crystal & symmetry & theory & result \\
\hline
HfMoP & P-62m & phonons alone in r²SCAN, at 300 K & r2SCAN electron mean free path at room temperature 6.7 nm \\
Na2HfF6 & P42/mnm & DFT (r2SCAN) & crystallographic density D_x 4.31 g cm⁻³; energy above the lowest-energy combination of other phases 13 meV atom⁻¹; cohesive energy (E_coh) 5.18 eV per atom \\
CaMg₄Sb₂Te₂ & R3̄m & rev-vdW-DF2 & average volume per atom 28 Å^3/atom \\
Cs₂Ti₃O₇ & P4̄2₁m & r²SCAN+rVV10 & average volume per atom 19 Å^3/atom \\
CaSnN2 & R-3m & r²SCAN+rVV10 & DOS effective mass of electrons m_de 0.21 mₑ; electron effective mass in the lightest direction 0.20 mₑ; largest principal value of the conduction-band effective mass tensor 0.23 mₑ; energy of the next band above the CBM at the same k-point, relative to the CBM 2.30 eV; density of states effective mass of holes m_dh 2.81 mₑ; hole effective mass in the lightest direction 0.62 mₑ \\
scheelite-type lead molybdate & - & DFT (r2SCAN) & calculated bandgap 3.0 eV \\
K₂LiYF₆ & Fm3̄m & hybrid DFT (HSE06) & average volume per atom 15 Å^3/atom \\
In₂ZrCl₆ & P3̄1m & r²SCAN+rVV10 & crystallographic density D_x 3.10 g cm⁻³; energy above the lowest-energy combination of other phases 61 meV atom⁻¹; cohesive energy (E_coh) 3.76 eV per atom \\
NaAgSb & F4̄3m & DFT (r2SCAN) & total magnetic moment per atom 0.0 μB per atom \\
NbAuZn & F4̄3m & hybrid DFT (HSE06) & calculated bandgap 0.2 eV \\
Rb₂NaYSb₂ & P4̄m2 & hybrid DFT (HSE06) & calculated bandgap 1.9 eV \\
SnF₃ & I4/mmm & DFT (r2SCAN) & calculated Kane parameter E_p for the transition across the lowest direct bandgap 2.69 eV \\